First-principles data

Within HSE06 on r2SCAN geometries, an In atom (neighbours O at 2.12, 2.15, 2.18, 2.21, 2.28 and 2.28 Å; nearest metal Zn at 3.05 Å; 5.17 Å from the defect) at an O vacancy (charge +1; the missing O was bonded to 2 In and 1 Ga; nearest metals In at 1.1 Å, In at 2.4 Å, Ga at 2.9 Å, Ga at 3.3 Å and Zn at 3.7 Å) in amorphous InGaZnO4 (cooled at 270 K/ps) (remark: a learned potential made the glass; the structure isn't a minimum in HSE06; this form is never the stable one in HSE06) is found to have a N$_{s}$↑ − N$_{s}$↓ in the atom's PAW sphere of 0.001 electrons, a p spin population ρ$_{p}$ inside the atom's PAW sphere of 0.001 electrons and a d-projected spin population within the atomic PAW sphere of 0.000 electrons.